Computed values

ωB97M-V//r²SCAN+rVV10 gives the reaction [C6H5N]H* + ZrCp(NMe2)3 → [C6H5N]Zr(C5H5)(NMe2)2* + HNMe2 (ZrCp(NMe2)3 = (cyclopentadienyl)tris(dimethylamido)zirconium) at a full inhibitor layer of aniline (bound by aniline + OH* → C6H6N* + H2O; 4.2 per nm²) on amorphous HfO₂ with 6.7 OH/nm² (cell footprint 1.19 nm²) (remark: not checked against measurements; from a constrained structure, not a true saddle; one patch of a glass that a learned potential made) a transition-state energy referenced to the reactants at infinite separation of 2.41 eV and an energy barrier with respect to the adsorbed state of 3.27 eV.